Computed values

formula; space group; functional; plasma frequency [eV]; RMS Fermi velocity [×10⁵ m/s]; λ × ρ_0 [×10⁻¹⁶ Ω m²]; minimum plasma energy ħω_p [eV]; maximum Drude plasma frequency [eV]; resistivity × MFP along the best axis [×10⁻¹⁶ Ω m²]
Nb₁₃In₂; P1̄; r2SCAN meta-GGA; 2.39; 2.09; 19.8; 2.33; 2.43; 19.2